DFT results

Calculations on cubic Mg4TeSe3 in Pm-3m, cubic (+1% biaxial strain in the (111) plane) with HSE yield a theoretical minimum vertical band gap of 1.887 eV, an energy relative to the unstrained structure of 1.748 meV atom⁻¹ and an average in-plane stress (tensile positive) of 1.258 GPa.
Calculations on rocksalt gallium mononitride (-3% biaxial strain in the (111) plane, other dimensions held) with GGA-PBEsol yield a theoretical minimum vertical band gap of 3.409 eV. Measurements on unstrained GaN (wurtzite, P63mc) find a band gap of 3.39 eV (298 K).
Calculations on Li2LaBiTe4 in P2/m (on the lattice of Li2YBiTe4) with HSE yield a theoretical minimum vertical band gap of 2.128 eV.
Calculations on cuprite red copper oxide (+1% biaxial strain in the (110) plane) with r²SCAN yield a theoretical minimum vertical band gap of 0.751 eV. In experiments on unstrained Cu2O (Pn-3m), the band gap is 2.17 eV (0 K, direct).
With GGA-PBEsol, we obtain for orthorhombic Zn3BeS2Se2 in Cmm2, orthorhombic (+0.5% biaxial strain in the (001) plane) a theoretical minimum vertical band gap of 2.102 eV.
Calculations on trigonal Zn4CdTe5 in P3m1, trigonal (+2% biaxial strain in the (0001) plane) with AM05 yield a theoretical minimum vertical band gap of 0.833 eV.
With SCAN, we obtain for tetragonal In2AgAsS2 in I-4m2, tetragonal (remark: doubtful: the gap is so narrow that the bands may be crossed or inverted) a theoretical minimum vertical band gap of 0.142 eV.
With WC, we obtain for monoclinic gallium orthoniobate in C2/m, monoclinic (+1.5% biaxial strain in the (001) plane, other dimensions held) a theoretical minimum vertical band gap of 3.638 eV.